| formula | space group | case | method | remark | result |
|---|---|---|---|---|---|
| Ti2WIn | P4/mmm, No. 123 | +1% [110] uniaxial strain | PET-OMat-S (machine-learned potential) | without LO-TO splitting | highest-frequency Γ mode without LO–TO splitting 284 1/cm |
| ordered LuSi0.25Ge0.75S | I-42m, No. 121 | - | r2SCAN | - | N(E) within ~0.4 eV of EF 0.259 states/eV per atom; highest zone-center phonon frequency of the computed cell 319.8 1/cm; mixing energy relative to LuGeS and LuSiS in the P4/nmm structure 2.883 meV/atom |
| tetragonal SnTiO3 | - | - | PBEsol | - | relative permittivity εr (electronic contribution, averaged over directions) 7.000; orientationally averaged refractive index in the long-wavelength limit 2.646 |
| rock-salt NaBr | Fm-3m, No. 225 | +2% strain along the [110] axis, no transverse cell relaxation | r2SCAN | - | effective mass of electrons 0.33 m0 |
| BeZn3S4 | P-4m2 | - | PBEsol | - | enthalpy of formation -0.88 eV/atom |
| GaNbO4 | F-43m, No. 216 | +0.75% [110] uniaxial strain | N12 | - | lowest optical-branch frequency at the BZ center (negative for an imaginary mode) 41.05 1/cm; relative permittivity εr (electronic contribution, averaged over directions) 2.360; orientationally averaged refractive index in the long-wavelength limit 1.536 |
| ScBr2I | Cmcm, No. 63 | - | r2SCAN | - | enthalpy of formation -1.85 eV/atom |
| InGa3AlN5 | R3m | - | PBEsol | - | volume 12.0 Å³ per atom |
| LiZn2AlSe4 | I-42m, No. 121 | - | HISS | - | effective mass of electrons 0.19 m0 |
| cubic TiS2 | Fd-3m, No. 227 | (110)-plane biaxial strain: -2.25% | LDA | - | energy difference ΔE with respect to the unstrained lattice 7.549 meV/atom; average in-plane stress (tensile positive) -2.955 GPa |
| PtSe2 | Fd-3m, No. 227 | - | LDA | - | calculated smallest valence-to-conduction band gap at the same k-point 0.849 eV |
| NbNi2Zn3 | P4/mmm, No. 123 | - | PET-OMat-S (machine-learned potential) | - | compression modulus 145 GPa |